Calculated properties

Within HSE06+D3, Si2Te [Cmcm, #63] (temperature: 300) is found to have a share of the heat-carrying phonons' scattering that is by four-phonon collisions at 300 K by the Boltzmann equation in HSE06 of 13.0 % and a free path beyond which half of the heat is carried at 300 K by the Boltzmann equation in HSE06 of 26.1 nm.

Within r2SCAN, NbTaCu6S8 [P-4m2, #115] is found to have a lattice thermal conductivity along a at 300 K by the Boltzmann equation in r2SCAN of 4.03 W/(m K), a lattice thermal conductivity along b at 300 K by the Boltzmann equation in r2SCAN of 4.03 W/(m K), a lattice thermal conductivity along c at 300 K by the Boltzmann equation in r2SCAN of 4.15 W/(m K), a free path beyond which half of the heat is carried at 300 K by the Boltzmann equation in r2SCAN of 51.8 nm, a mean lattice thermal conductivity with one isotope of each element at 300 K by the Boltzmann equation in r2SCAN of 4.10 W/(m K) and a share of the heat-carrying phonons' scattering that is by four-phonon collisions at 300 K by the Boltzmann equation in r2SCAN of 9.0 %.